Simulation summary

reaction Ru(C2H5)Cp(CO)2* → Ru(CH3CH)Cp(CO)2* + H* on Ru(0001) precovered with 1.3 (Cp) per nm², slab cell with a surface area of 1.59 nm²; optB88-vdW//rev-vdW-DF2 (remark: the same calculation in rev-vdW-DF2 missed its lab check on clean surfaces' barriers); energy barrier for the surface reaction from the adsorbed initial state: 0.41 eV; Ea,app (from the gas-phase reactant): -2.29 eV; ΔEa,app (covered − clean), with gas-phase reference states: 0.00 eV
elementary step MoOI3* + * → MoI3* + O* on Mo(110); RPBE//rev-vdW-DF2 (remark: further bonds break past the saddle); energy barrier for the surface reaction from the adsorbed initial state: 0.02 eV